Calculated properties

DFT (r2SCAN) run on LaIrGa in P63/mmc, 193Ir Mössbauer spectrum finished: quadrupole splitting (Ir) = 4.89 mm/s, field gradient Vzz (Ir) = 31.7 ×10²¹ V/m², field gradient's asymmetry (Ir) = 0.00
DFT (r2SCAN) run on Pd2AuO4 in I41/a, 197Au nuclear gamma resonance (NGR) spectrum finished: quadrupole splitting (Au) = 0.30 mm/s, field gradient Vzz (Au) = 2.86 ×10²¹ V/m², field gradient's asymmetry (Au) = 0.00
r²SCAN+rVV10 run on La6Ir2SeS3 in C2/m, 193Ir nuclear gamma resonance (NGR) spectrum finished: quadrupole splitting (Ir) = -2.40 mm/s, field gradient Vzz (Ir) = -14.8 ×10²¹ V/m², field gradient's asymmetry (Ir) = 0.57
DFT (r2SCAN) run on Pd3Au2In2 in R-3m, 197Au nuclear gamma resonance (NGR) spectrum finished: quadrupole splitting (Au) = -1.11 mm/s, field gradient Vzz (Au) = -10.5 ×10²¹ V/m², field gradient's asymmetry (Au) = 0.00
DFT (r2SCAN) run on Cs4Au2Te in I-42d, 197Au nuclear gamma resonance (NGR) spectrum finished: quadrupole splitting (Au) = 0.21 mm/s, field gradient Vzz (Au) = 1.78 ×10²¹ V/m², field gradient's asymmetry (Au) = 0.88
DFT (r2SCAN) run on Sc2IrGa6 in Cmmm, 193Ir nuclear gamma resonance (NGR) spectrum finished: quadrupole splitting (Ir) = 2.05 mm/s, field gradient Vzz (Ir) = 12.3 ×10²¹ V/m², field gradient's asymmetry (Ir) = 0.72
DFT (r2SCAN) run on Sc4RhIr2Ga in R-3m, 193Ir Mössbauer spectrum finished: quadrupole splitting (Ir) = -0.24 mm/s, field gradient Vzz (Ir) = -1.54 ×10²¹ V/m², field gradient's asymmetry (Ir) = 0.00
DFT (r2SCAN) run on La2Ni4IrSn3 in P-4m2, 193Ir nuclear gamma resonance (NGR) spectrum finished: quadrupole splitting (Ir) = 0.45 mm/s, field gradient Vzz (Ir) = 2.90 ×10²¹ V/m², field gradient's asymmetry (Ir) = 0.00
DFT (r2SCAN) run on La2AuZn7 in P-4m2, 197Au nuclear gamma resonance (NGR) spectrum finished: quadrupole splitting (Au) = 0.21 mm/s
DFT (r2SCAN) run on LaAu4In in F-43m, 197Au nuclear gamma resonance (NGR) spectrum finished: quadrupole splitting (Au) = -2.29 mm/s, field gradient Vzz (Au) = -21.6 ×10²¹ V/m², field gradient's asymmetry (Au) = 0.00
DFT (r2SCAN) run on Ni2PtAu in P4/nmm, 197Au nuclear gamma resonance (NGR) spectrum finished: quadrupole splitting (Au) = 0.69 mm/s, field gradient Vzz (Au) = 6.53 ×10²¹ V/m², field gradient's asymmetry (Au) = 0.00
DFT (r2SCAN) run on Pt3Au2In8 in Cmmm, 197Au Mössbauer spectrum finished: quadrupole splitting (Au) = 0.74 mm/s, field gradient Vzz (Au) = 6.96 ×10²¹ V/m², field gradient's asymmetry (Au) = 0.09
DFT (r2SCAN) run on Ni3Ir2Pt2 in C2/m, 193Ir Mössbauer spectrum finished: quadrupole splitting (Ir) = -0.38 mm/s, field gradient Vzz (Ir) = -2.40 ×10²¹ V/m², field gradient's asymmetry (Ir) = 0.42
DFT (r2SCAN) run on MnFeIrGe in Pmn21, 193Ir Mössbauer spectrum finished: quadrupole splitting (Ir) = 0.85 mm/s, field gradient Vzz (Ir) = 5.47 ×10²¹ V/m², field gradient's asymmetry (Ir) = 0.20
DFT (r2SCAN) run on ScCoIrB2 in I-4m2, 193Ir nuclear gamma resonance (NGR) spectrum finished: quadrupole splitting (Ir) = 3.32 mm/s, field gradient Vzz (Ir) = 21.5 ×10²¹ V/m², field gradient's asymmetry (Ir) = 0.00
DFT (r2SCAN) run on PaCoAu in Cmcm, 197Au nuclear gamma resonance (NGR) spectrum finished: quadrupole splitting (Au) = -2.17 mm/s, field gradient Vzz (Au) = -20.4 ×10²¹ V/m², field gradient's asymmetry (Au) = 0.02
DFT (r2SCAN) run on AuGaS2 in Pc, 197Au nuclear gamma resonance (NGR) spectrum finished: quadrupole splitting (Au) = -4.83 mm/s, field gradient Vzz (Au) = -45.2 ×10²¹ V/m², field gradient's asymmetry (Au) = 0.20
DFT (r2SCAN) run on Ba2Au6ZnAl in R-3m, 197Au nuclear gamma resonance (NGR) spectrum finished: quadrupole splitting (Au) = -2.31 mm/s, field gradient Vzz (Au) = -21.4 ×10²¹ V/m², field gradient's asymmetry (Au) = 0.33
r²SCAN+rVV10 run on Cs2AuTaSe4 in Fddd, 197Au nuclear gamma resonance (NGR) spectrum finished: quadrupole splitting (Au) = -1.46 mm/s, field gradient Vzz (Au) = -13.7 ×10²¹ V/m², field gradient's asymmetry (Au) = 0.15
r²SCAN+rVV10 run on Sr6NiIr in C2/m, 193Ir nuclear gamma resonance (NGR) spectrum finished: quadrupole splitting (Ir) = 0.13 mm/s, field gradient Vzz (Ir) = 0.85 ×10²¹ V/m², field gradient's asymmetry (Ir) = 0.02
DFT (r2SCAN) run on NiAuGa4 in P4/mmm, 197Au nuclear gamma resonance (NGR) spectrum finished: quadrupole splitting (Au) = -1.43 mm/s, field gradient Vzz (Au) = -13.5 ×10²¹ V/m², field gradient's asymmetry (Au) = 0.00
DFT (r2SCAN) run on Hf2IrCu in P4/mmm, 193Ir nuclear gamma resonance (NGR) spectrum finished: quadrupole splitting (Ir) = 2.71 mm/s, field gradient Vzz (Ir) = 17.6 ×10²¹ V/m², field gradient's asymmetry (Ir) = 0.00
r²SCAN+rVV10 run on PtAu2In2Bi2 in C2/m, 197Au nuclear gamma resonance (NGR) spectrum finished: quadrupole splitting (Au) = -2.05 mm/s, field gradient Vzz (Au) = -18.9 ×10²¹ V/m², field gradient's asymmetry (Au) = 0.34
DFT (r2SCAN) run on Hf4IrPd3 in Pm, 193Ir Mössbauer spectrum finished: quadrupole splitting (Ir) = 4.01 mm/s, field gradient Vzz (Ir) = 26.0 ×10²¹ V/m², field gradient's asymmetry (Ir) = 0.12